Fm-3m SrF2(110) deposited on Ia-3 La2O3(110) | r²SCAN+rVV10 | work of separation (WoS) 1.58 J/m^2 | closest atomic contact across the interface 2.42 angstrom | interface dipole (ID) 0.133 eV
Fm-3m KI(100) on Fm-3m Cs2PtCl6(100) | r²SCAN+rVV10 | work of separation (WoS) 0.138 J/m^2 | closest atomic contact across the interface 3.66 angstrom | interface dipole (ID) 0.452 eV